Computed values

Formula  Space group  Method  Remark  Net moment [μB per atom]  measured
distrontium iridium tetroxide  No. 189  r²SCAN  the magnetic order is undecided  0.0  Sr2IrO4 (K2NiF4 type): saturation moment per atom 0.02 μB (in a saturating field, weak ferromagnetism of canted antiferromagnet, isothermal magnetisation)
ZrRh$_{2}$Pd$_{2}$  No. 65  r²SCAN  -  0.0  -
Pt$_{3}$CuAg$_{2}$  No. 164  r²SCAN  -  0.0  -
VSiN$_{3}$  No. 164  r²SCAN  -  0.0  -
BaSrBe$_{4}$N$_{4}$  No. 125  HSE  -  0.0  -
Nb4Ta26CsS4  I4/mmm  r²SCAN  -  0.0  -
Zr$_{4}$Pb$_{3}$C$_{3}$  No. 166  r²SCAN  -  0.0  -
La$_{4}$Be$_{63}$Si$_{4}$  No. 174  r²SCAN  -  0.0  -
MnMoN$_{2}$  No. 57  r²SCAN  -  0.0  -
AgAlGe$_{2}$Se$_{4}$  No. 14  r2SCAN+rVV10  -  0.0  -
KLi2SbTe4  I-42m  r2SCAN+rVV10  -  0.0  -
YAg$_{2}$SnTe$_{4}$  No. 166  r²SCAN  -  0.0  -
Cs$_{4}$Cu$_{21}$Au$_{15}$  No. 164  r2SCAN+rVV10  -  0.0  -
Ba$_{3}$PO$_{4}$N  No. 14  r²SCAN  -  0.0  -
TlIn$_{5}$Zr$_{2}$(BO$_{3}$)$_{8}$  No. 148  r²SCAN  -  0.0  -
MgPd$_{4}$Cd$_{3}$  No. 139  r²SCAN  -  0.0  -
Nb$_{2}$TeSe$_{3}$I$_{4}$  No. 8  r2SCAN+rVV10  -  0.0  -
indium(I) tetrafluoroborate  No. 62  r2SCAN+rVV10  -  0.0  -
NaSbSe$_{2}$  No. 15  r2SCAN+rVV10  -  0.0  -
RaCd$_{30}$SeS$_{30}$  No. 148  r2SCANh  -  0.0  -
La$_{2}$CdP$_{4}$  No. 4  r²SCAN  -  0.0  -
Li$_{3}$Sr$_{4}$CuAs$_{4}$  No. 194  r2SCAN+rVV10  -  0.0  -
Mn$_{3}$FeNiBi$_{2}$  No. 46  r²SCAN  -  2.2  -
Be$_{2}$GeSiBN$_{5}$  No. 5  r²SCAN  -  0.0  -